[r2SCAN+rVV10] HfGeSe [P4/nmm]: elastic shear modulus = 81 GPa, tensile modulus = 199 GPa
[r2SCAN+U, Reuss's bound at 300 K] HfVO4 [P2/c]: KR (300 K, r2SCAN+U) = 231.6 GPa